amorphous In-Ga-Zn oxide (In:Ga:Zn = 1:1:2), O atom (bonded to 2 In, 1 Ga and 1 Zn at 2.01 to 2.37 Å), defect-free, quenched sample 3 | r2SCAN with semicore states (remark: such values missed their lab check; a learned potential made the glass) | C_Q (e²qQ/h) of ¹⁷O: 3.91 MHz
amorphous multicomponent oxide with In, Ga and Zn cations in a mole ratio of 1:1:4, O atom (bonded to 1 In, 1 Ga and 1 Zn; to 1 In, 1 Ga and 2 Zn without the defect; 2.37 Å from the defect) at an O vacancy (charge +2; the missing O was bonded to 2 In and 2 Zn; nearest metals Zn at 2.4 Å, In at 2.4 Å, In at 2.4 Å, Zn at 2.9 Å and Zn at 3.4 Å) | r2SCAN (remark: such values missed their lab check; a learned potential made the glass) | C_Q (e²qQ/h) of ¹⁷O: 5.13 MHz | EFG asymmetry parameter η: 0.31
amorphous In-Ga-Zn oxide (In:Ga:Zn = 4:1:1), O atom (bonded to 1 In, 2 Ga and 1 Zn at 1.91 to 2.14 Å), defect-free, quenched sample 4 | r2SCAN (remark: such values missed their lab check; a learned potential made the glass) | C_Q (e²qQ/h) of ¹⁷O: 1.75 MHz | EFG asymmetry parameter η: 0.47
amorphous InGaZnO4, O atom (bonded to 2 In, 1 Ga and 1 Zn; 2.91 Å from the defect) at an O vacancy (charge 0; the missing O was bonded to 1 In and 3 Zn; nearest metals Zn at 1.7 Å, Zn at 1.9 Å, In at 2.0 Å, Zn at 2.5 Å and Ga at 3.5 Å) | HSE06 on r2SCAN geometries (remark: such values missed their lab check; a learned potential made the glass; it may ionize in a larger cell) | C_Q (e²qQ/h) of ¹⁷O: -3.67 MHz
amorphous In-Ga-Zn oxide (In:Ga:Zn = 1:3:2), O atom (bonded to 1 Ga and 3 Zn; 2.77 Å from the defect) at an O vacancy holding two H (charge 0; as two H on metals; the missing O was bonded to 1 In, 1 Ga and 2 Zn; nearest metals Zn at 1.7 Å, Ga at 1.9 Å, Zn at 2.3 Å, In at 2.4 Å and Zn at 3.5 Å) | r2SCAN (remark: such values missed their lab check; a learned potential made the glass) | C_Q (e²qQ/h) of ¹⁷O: 2.80 MHz | EFG asymmetry parameter η: 0.67
amorphous In-Ga-Zn oxide (In:Ga:Zn = 2:1:1), O atom (bonded to 2 In and 1 Ga; to 3 In and 1 Ga without the defect; 3.40 Å from the defect) at an O vacancy holding two H (charge +2; as one H on metal and a hydroxyl; the missing O was bonded to 2 Ga and 1 Zn; nearest metals Ga at 1.8 Å, Ga at 1.9 Å, Zn at 2.1 Å, Ga at 2.5 Å and Ga at 3.7 Å) | LAK on r2SCAN geometries (remark: such values missed their lab check; a learned potential made the glass) | C_Q (e²qQ/h) of ¹⁷O: -3.89 MHz
amorphous multicomponent oxide with In, Ga and Zn cations in a mole ratio of 5:1:6, O atom (bonded to 1 In and 3 Zn; 3.13 Å from the defect) at an O vacancy (charge 0; the missing O was bonded to 1 In, 1 Ga and 1 Zn; nearest metals Zn at 1.5 Å, Ga at 1.7 Å, In at 2.7 Å, Zn at 3.2 Å and Zn at 3.4 Å) | r2SCAN (remark: such values missed their lab check; a learned potential made the glass; it may ionize in a larger cell) | C_Q (e²qQ/h) of ¹⁷O: 2.12 MHz | EFG asymmetry parameter η: 0.77
amorphous In-Ga-Zn oxide (In:Ga:Zn = 3:1:2), O atom (bonded to 2 In and 2 Ga at 1.87 to 2.42 Å), defect-free, quenched sample 7 | r2SCAN with semicore states (remark: such values missed their lab check; a learned potential made the glass; the sign means little, as η is near 1) | C_Q (e²qQ/h) of ¹⁷O: 2.30 MHz
amorphous multicomponent oxide with In, Ga and Zn cations in a mole ratio of 3:1:1, O atom (bonded to 3 In and 1 Zn; 3.69 Å from the defect) at an O vacancy (charge +2; the missing O was bonded to 2 In and 2 Zn; nearest metals In at 2.2 Å, In at 2.3 Å, Zn at 2.4 Å, Zn at 2.8 Å and Zn at 3.0 Å) | HSE06 on r2SCAN geometries (remark: such values missed their lab check; a learned potential made the glass) | C_Q (e²qQ/h) of ¹⁷O: -2.31 MHz
amorphous indium zinc oxide with an atomic In:Zn ratio of 1:1, O atom (bonded to 3 In at 2.01 to 2.12 Å), quenched structure 4, no defects | r2SCAN with semicore states (remark: such values missed their lab check; a learned potential made the glass) | C_Q (e²qQ/h) of ¹⁷O: 4.67 MHz
amorphous In-Zn oxide (In:Zn = 5:1), O atom (bonded to 3 In and 1 Zn; to 4 In and 1 Zn without the defect; 3.32 Å from the defect) at an O vacancy (charge 0; the missing O was bonded to 4 In; nearest metals In at 1.8 Å, In at 2.0 Å, In at 2.8 Å, In at 2.8 Å and In at 3.7 Å) | LAK on r2SCAN geometries (remark: such values missed their lab check; a learned potential made the glass; the structure isn't a minimum in HSE06; it may ionize in a larger cell; includes a lasting rearrangement of the glass) | C_Q (e²qQ/h) of ¹⁷O: -1.72 MHz
amorphous indium gallium oxide with an atomic In:Ga ratio of 1:1, O atom (bonded to 4 In; 3.53 Å from the defect) at interstitial H (charge -1; as H on metal; nearest metals Ga at 1.5 Å, In at 1.9 Å, In at 3.1 Å, Ga at 3.2 Å and Ga at 3.2 Å) | r2SCAN (remark: such values missed their lab check; a learned potential made the glass; usually not the lowest form at this charge; the sign means little, as η is near 1) | C_Q (e²qQ/h) of ¹⁷O: 2.61 MHz | EFG asymmetry parameter η: 0.98
amorphous Ga-Zn oxide (Ga:Zn = 1:2), O atom (bonded to 4 Zn at 1.91 to 2.03 Å), defect-free, quenched sample 2 | r2SCAN with semicore states (remark: such values missed their lab check; a learned potential made the glass) | C_Q (e²qQ/h) of ¹⁷O: 1.28 MHz
amorphous multicomponent oxide with In, Ga and Zn cations in a mole ratio of 3:2:1, O atom (bonded to 3 In; 2.86 Å from the defect) at an O vacancy (charge +2; the missing O was bonded to 3 In and 1 Ga; nearest metals In at 2.1 Å, In at 2.5 Å, In at 2.5 Å, Ga at 2.8 Å and Ga at 3.7 Å) | LAK on r2SCAN geometries (remark: such values missed their lab check; a learned potential made the glass) | C_Q (e²qQ/h) of ¹⁷O: 5.49 MHz
amorphous form of Ga2O3, O atom (bonded to 4 Ga at 1.97 to 2.24 Å), quenched structure 2, no defects | HSE06 on r2SCAN geometries (remark: such values missed their lab check; a learned potential made the glass) | C_Q (e²qQ/h) of ¹⁷O: 3.13 MHz
amorphous multicomponent oxide with In, Ga and Zn cations in a mole ratio of 2:1:3, O atom (bonded to 2 In, 1 Ga and 1 Zn; 2.76 Å from the defect) at interstitial H (charge -1; as H on metal; nearest metals In at 1.7 Å, Ga at 2.6 Å, Zn at 2.7 Å, Ga at 2.8 Å and Zn at 3.1 Å) | LAK on r2SCAN geometries (remark: such values missed their lab check; a learned potential made the glass; usually not the lowest form at this charge; includes a lasting rearrangement of the glass) | C_Q (e²qQ/h) of ¹⁷O: 1.60 MHz